Computed values

With transition-state theory on rev-vdW-DF2//r2SCAN+rVV10, we obtain for the reaction RuCp2 → Ru(C5H5)* + C5H5* (RuCp2 = bis(cyclopentadienyl)ruthenium) on OH-terminated monoclinic HfO2(-111) (2.3 terminal and 2.3 bridging OH nm⁻²) (1.31 nm² periodic slab, gas held at 10 Pa) (remark: this method missed its lab check on sticking probabilities; the adsorbed and transition states count from slightly different forms of the surface; with estimated vibrations) a log10[k(250 °C)/s⁻¹] for the adsorbed precursor state reacting of -6.9.